First-principles data

At the BEEF-vdW, on RPBE's structures level, a (10-10)-oriented surface of V5Ge3C (P63/mcm, No. 193) (slab: large) shows an adsorption energy of CO by BEEF-vdW of -1.58 eV.

According to BEEF-vdW, on RPBE's structures, a (001)-oriented surface of TaRuB (tantalum ruthenium boride) (Pmma, No. 51) (slab: large) has an adsorption energy of CO by BEEF-vdW of -1.84 eV.

According to BEEF-vdW, on RPBE's structures, a (10-10)-oriented surface of AlZr2N MAX phase has an adsorption energy of CO by BEEF-vdW of -1.61 eV.

According to BEEF-vdW, on RPBE's structures, a (110)-oriented surface of Rh-Cu-Al compound RhCuAl2 (Fm-3m, No. 225) has an adsorption energy of CO by BEEF-vdW of -0.94 eV.

At the BEEF-vdW, on RPBE's structures level, a (010)-oriented surface of Zr3CBi (Cmcm, No. 63) shows an adsorption energy of CO by BEEF-vdW of -3.25 eV.

At the BEEF-vdW, on RPBE's structures level, a (110)-oriented surface of Ti-V compound TiV2 (I4/mmm, No. 139) (slab: large) shows an adsorption energy of CO by BEEF-vdW of -2.60 eV.

At the BEEF-vdW, on RPBE's structures level, a (221)-oriented surface of Mo2RuB2 (molybdenum ruthenium boride) (Pnnm, No. 58) shows an adsorption energy of CO by BEEF-vdW of -1.83 eV.

At the BEEF-vdW, on RPBE's structures level, a (001)-oriented surface of Ca2Rh3P3 (calcium rhodium phosphide) (Immm, No. 71) shows an adsorption energy of CO by BEEF-vdW of -1.05 eV.

At the BEEF-vdW, on RPBE's structures level, the (110) surface of LaPt5Ge2 (Immm) shows an adsorption energy of CO by BEEF-vdW of -1.15 eV.